## Ca3GaN3 in P21/c
r²SCAN results
formation energy: -0.95 eV per atom

## Mg₇Ge(CO₃)₈ in R-3, no spin
r²SCAN+U results
formation energy: -2.16 eV per atom

## Sr₂Zn₃O₅ in Immm
HSE06 results
formation energy: -1.94 eV per atom

## In₈Mo₁₂O₄₇ in P1
r²SCAN results
formation energy: -1.99 eV per atom

## NbTeSe in P3m1, no spin
r²SCAN+D4 results
formation energy: -0.73 eV per atom

## La₃₁Y in Pm-3m
r²SCAN results
formation energy: 0.01 eV per atom

## NaSrBi₂ in C2/m, no spin
r²SCAN results
formation energy: -0.59 eV per atom

## Pb₂B₂O₅ in P1
r²SCAN results
formation energy: -2.06 eV per atom

## Lu3Ru2Cd in P4/mmm
r²SCAN+rVV10 results
formation energy: -0.49 eV per atom

## Fe₃Co₂ in R-3m
r²SCAN results
formation energy: -0.16 eV per atom

## Sc3Al5O12 in Ia-3d
r²SCAN results
formation energy: -3.49 eV per atom

## AuGaO₂ in P6₃/mmc
r²SCAN results
formation energy: -1.32 eV per atom

## Li₂ZrBr₆ in P-31m
r²SCAN+rVV10 results
formation energy: -1.67 eV per atom

## BaSn3O4 in P-62c
r²SCAN+rVV10 results
formation energy: -1.92 eV per atom

## cubic Laves phase CaRh₂
r²SCAN+rVV10 results
formation energy: -0.42 eV per atom

## LaP₃O₉ in C222₁
r²SCAN+rVV10 results
formation energy: -2.76 eV per atom

## AlAsO₃ in R-3
r²SCAN results
formation energy: -2.29 eV per atom

## BaLaMgRuO₆ in I-4
r²SCAN results
formation energy: -2.65 eV per atom

## klockmannite CuSe in P63/mmc
r²SCAN results
formation energy: -0.19 eV per atom
measured: formation enthalpy -39.5 kJ/mol (α, 298.15 K, direct synthesis calorimetry)

## SrMg₂As₂ in P-3m1
r²SCAN results
formation energy: -1.16 eV per atom

## LaPt4Ga6 in P-6m2
r²SCAN+rVV10 results
formation energy: -0.84 eV per atom

## TiV₃C₄ in Pm-3m, no spin
r²SCAN results
formation energy: -0.63 eV per atom

## Mg₁₅HgGa₈P₈N₃₂ in P1
r²SCANh results
formation energy: -0.92 eV per atom

## olivine Mg₂SiO₄, no spin
r²SCAN+rVV10 results
formation energy: -3.14 eV per atom
measured: Mg2SiO4 (Pnma): formation enthalpy -2174 kJ/mol (298 K)

## MoFeSi in Pnma
r²SCAN results
formation energy: -0.30 eV per atom

## AgIn₂AsSe₂ in I-4m2
r²SCAN results
formation energy: -0.48 eV per atom

## Li4Sn3O8 in R-3m
r²SCAN results
formation energy: -1.97 eV per atom

## Hg₂CdZnS₄ in I-42m
HSE06+D3 results
formation energy: -0.54 eV per atom

## Na₂Ni₃O₅ in C2/m
r²SCAN+U results
formation energy: -1.30 eV per atom

## Sc₄Ga₂O in I4/mmm
r²SCAN results
formation energy: -1.35 eV per atom

## diamond (C)
r²SCAN results
formation energy: 0.11 eV per atom
measured: formation enthalpy 1.9 kJ/mol (diamond)

## Ca₃IrZn₂ in Pnma
PBEsol results
formation energy: -0.31 eV per atom